reaction CH3CH* + O* → CH3C* + OH* on the Mo(321) surface by harmonic transition-state theory on rev-vdW-DF2 (remark: this method missed its lab check on barriers) => lg(k_f/s⁻¹) at 200 °C, site-normalised, unit coverages 3.6, lg(k_f/s⁻¹) at 300 °C, site-normalised, unit coverages 5.2, lg(k_f/s⁻¹) at 400 °C, site-normalised, unit coverages 6.3, log10 of the reverse rate coefficient in s⁻¹ per surface site at 300 °C, for unit coverages of the reacting species 5.0
reaction Ru(acac)2(CO)2* → Ru(acac)(CO)2* + acac* on Ru(0001) precovered with 1.3 acac per nm², 1.59 nm² cell, acac: acetylacetonate by harmonic transition-state theory on optB88-vdW//rev-vdW-DF2 (remark: the same calculation in rev-vdW-DF2 missed its lab check on clean surfaces' barriers; the barrier may be too high, as the path starts above the reactants' lowest state; the saddle is mainly another motion than the bond's breaking; may be too fast, as any rise to the separated fragments isn't counted) => log10 of the rate constant of the forward reaction in s⁻¹ at 200 °C 2.3, log10 of the rate constant of the forward reaction in s⁻¹ at 300 °C 4.3, log10 of the rate constant of the forward reaction in s⁻¹ at 400 °C 5.7